Computed values

crystal  space group  case  functional  result
rhombohedral In₂Li₃  No. 166  r2SCAN-optimized geometry  HSE06  G/A (ballistic) across (0001) 0.371 ×10¹⁵ S/m²; G/A (ballistic) across (101̄0) 0.462 ×10¹⁵ S/m²; G/A (ballistic) across (112̄0) 0.463 ×10¹⁵ S/m²; G/A (ballistic) across (101̄1) 0.444 ×10¹⁵ S/m²
orthorhombic Pd₂B  No. 58  r2SCAN-optimized geometry with lattice parameters c < a < b  r²SCAN  G/A (ballistic) across (001) 0.430 ×10¹⁵ S/m²; G/A (ballistic) across (100) 0.588 ×10¹⁵ S/m²; G/A (ballistic) across (010) 0.860 ×10¹⁵ S/m²; G/A (ballistic) across (110) 0.697 ×10¹⁵ S/m²; G/A (ballistic) across (101) 0.519 ×10¹⁵ S/m²; G/A (ballistic) across (011) 0.547 ×10¹⁵ S/m²